Calculated properties

At the PBE level, C2 Mg1 Na2 O6 [R-3] shows an effective mass of electrons of 1.17 m0.

At the PBEsol level, octalithium stannate (Li<sub>8</sub>SnO<sub>6</sub>) [R-3] (-2% biaxial strain in the (10-10) plane) shows an effective mass of electrons of 0.63 m0.

According to optB88-vdW, Ge1 Mg1 N1 P1 [P3m1] has an effective mass of electrons of 0.31 m0.

At the PBE+D3(BJ) level, Mo1 Se1 Te1 [P-3m1] shows an effective mass of electrons of 0.55 m0.

According to PBE, 21R-silicon carbide [R3m] (+0.8% biaxial strain in the (0001) plane) has an effective mass of electrons of 0.45 m0. Experimentally, unstrained SiC (α, wurtzite, P63mc) has an electron mass of 0.6 m_e.

According to PBEsol, Fe1 Li2 O3 [Cmc2<sub>1</sub>] (remark: doubtful: the gap is so narrow that the bands may be inverted) has an effective mass of electrons of 4.20 m0.

At the r2SCAN level, Mg5 O7 Zn2 [C2/m] shows an effective mass of electrons of 0.34 m0.

At the LDA (VWN) level, Mo1 Te4 W1 [P-6m2] shows an effective mass of electrons of 0.46 m0.

According to PBEsol, silica (SiO<sub>2</sub>) [C2] (-3% uniaxial strain along [010], other dimensions held) has an effective mass of electrons of 0.59 m0. When SiO2 (amorphous) is measured, the electron mass is 0.5 m_e (film, tunnelling effective mass, thermally grown thin oxide, Fowler-Nordheim tunnelling).

At the LDA level, antimony sulfobromide (SbSBr) [Pnma] (+2.4% biaxial strain in the (100) plane) (remark: doubtful: the k-points may have missed a band edge, or a crossing of bands) shows an effective mass of electrons of 0.34 m0.

According to PBE, O6 Pb1 Sr1 Ti2 [P4mm] (remark: doubtful) has an effective mass of electrons of 0.71 m0.

According to PW91, α-silicon nitride [P31c] has an effective mass of electrons of 0.68 m0. Measurements on Si3N4 (amorphous) find an electron mass of 0.5 m_e (film, approximate value).

According to revPBE, α-quartz GeO2 [P3221] has an effective mass of electrons of 0.42 m0.

According to PBEsol, Ba2 O6 Sn1 Ti1 [P4/mmm] (remark: doubtful) has an effective mass of electrons of 0.65 m0.

At the GLLB-SC level, Pb2 S1 Se1 Te2 Zn2 [P3m1] shows an effective mass of electrons of 0.36 m0.

At the PBE level, S5 Se3 Sn4 [Cm] shows an effective mass of electrons of 0.40 m0.